{"formula": "Mg6La2Ge3", "case": "(10-10) thin film, about 7 Å thick (on the ordered crystal's own axes), with Pb for the outermost Ge", "xc": "optB86b-vdW", "work function φ [eV]": 3.92}
{"formula": "Pd2Zn5", "case": "(100) thin film, about 13 Å thick", "xc": "r²SCAN", "work function φ [eV]": 4.38}
{"formula": "(101) tetragonal Ti2Te surface", "sg": "No. 139", "case": "13.0 Å film", "xc": "PBEsol", "work function φ [eV]": 2.85}
{"formula": "HfGe", "case": "(001) film, about 10 Å thick, with Pb for the outermost Ge", "xc": "WC", "work function φ [eV]": 4.02}
{"formula": "Ir2ZnAl", "sg": "Fm-3m", "case": "(110) surface, 6.3 Å film", "xc": "PBEsol", "work function φ [eV]": 5.07}
{"formula": "monoclinic NbSn2S4Se2", "sg": "No. 12", "case": "2D sheet, 1 layer", "xc": "r²SCAN", "work function φ [eV]": 5.62}
{"formula": "(110) tetragonal ordered Sr0.5Ca0.5Ag surface", "sg": "No. 123", "case": "5.3 Å film", "xc": "PBEsol", "work function φ [eV]": 2.52}
{"formula": "(100) tetragonal CaNi2Ga2 surface", "sg": "No. 129", "case": "8.2 Å film", "xc": "HSE06", "work function φ [eV]": 3.82}
{"formula": "Mg2Sc6N", "sg": "Fm-3m", "case": "(111) surface, 15.7 Å film", "xc": "r²SCAN", "work function φ [eV]": 4.02}
{"formula": "(0001) rhombohedral Nb3C2 surface", "sg": "No. 167", "case": "10.0 Å film", "xc": "PBEsol", "work function φ [eV]": 4.83}
{"formula": "(110) monoclinic Y3Cu4Zn2 surface", "sg": "No. 12", "case": "3.9 Å film", "xc": "r²SCAN", "work function φ [eV]": 2.94}
{"formula": "Au2In", "case": "(101) thin film, about 9 Å thick, with Cu for the outermost In", "xc": "PBEsol", "work function φ [eV]": 5.32}
{"formula": "(10-10) trigonal La2Fe3 surface", "sg": "No. 164", "case": "7.0 Å film", "xc": "HISS", "remark": "doubtful", "work function φ [eV]": 3.06}
{"formula": "(10-10) hexagonal MoNi5 surface", "sg": "No. 189", "case": "11.3 Å film", "xc": "r2SCAN+rVV10", "work function φ [eV]": 4.87}
{"formula": "(100) tetragonal ZrTiCu surface", "sg": "No. 129", "case": "7.6 Å film", "xc": "LDA", "work function φ [eV]": 3.83}
{"formula": "(110) tetragonal MgZr3Co2 surface", "sg": "No. 123", "case": "8.6 Å film", "xc": "LDA", "work function φ [eV]": 3.38}
{"formula": "(010) monoclinic CaPtSi surface", "sg": "No. 14", "case": "11.5 Å film", "xc": "PBEsol", "work function φ [eV]": 3.56}
{"formula": "(110) cubic BaPdGa surface", "sg": "No. 198", "case": "9.6 Å film", "xc": "r²SCAN", "work function φ [eV]": 2.21}
{"formula": "CoNiCu2", "sg": "P3m1", "case": "(11-20) surface, 7.4 Å film", "xc": "N12", "work function φ [eV]": 4.03}
{"formula": "Au2Cu3Al2", "case": "(001) thin film, about 13 Å thick (on the ordered crystal's own axes), with Si for the outermost Al", "xc": "r²SCAN", "work function φ [eV]": 5.17}
{"formula": "LaAu", "case": "(001) thin film, about 9 Å thick, with Ag for the outermost Au", "xc": "PBEsol", "work function φ [eV]": 2.94}
{"formula": "(110) tetragonal Co3CuAl4 surface", "sg": "No. 123", "case": "8.0 Å film", "xc": "LDA", "work function φ [eV]": 4.98}
{"formula": "(001) orthorhombic Fe6Pt5Ni surface", "sg": "No. 71", "case": "16.9 Å film", "xc": "r²SCAN", "work function φ [eV]": 4.87}
{"formula": "(100) tetragonal SrPdZnSn2 surface", "sg": "No. 129", "case": "9.1 Å film", "xc": "PBEsol", "work function φ [eV]": 3.95}
{"formula": "W2N3", "case": "C substituting for N (3-fold site) in a sheet, 1 in 21", "xc": "PBEsol", "remark": "doubtful", "work function φ [eV]": 6.99}
{"formula": "(100) tetragonal W6Mo surface", "sg": "No. 139", "case": "6.3 Å film", "xc": "PBEsol", "work function φ [eV]": 4.19}
{"formula": "(010) beta-YF3-type ytterbium fluoride surface", "case": "6.8 Å film", "xc": "r²SCAN", "work function φ [eV]": 8.52}
{"formula": "(110) tetragonal MgLaSi2 surface", "sg": "No. 141", "case": "4.5 Å film", "xc": "PBEsol", "work function φ [eV]": 3.56}
{"formula": "(11-20) trigonal Pd2Ni2AgIn5 surface", "sg": "No. 156", "case": "8.8 Å film", "xc": "HSE06", "work function φ [eV]": 4.40}
{"formula": "(100) tetragonal MgMnGe surface", "sg": "No. 129", "case": "5.7 Å film", "xc": "PBEsol", "work function φ [eV]": 4.13}
{"formula": "(10-11) rhombohedral Au4In2Sb surface", "sg": "No. 166", "case": "9.4 Å film", "xc": "r²SCAN", "work function φ [eV]": 4.62}
{"formula": "(10-10) trigonal Sr2RhGa6 surface", "sg": "No. 164", "case": "10.4 Å film", "xc": "PBEsol", "work function φ [eV]": 2.78}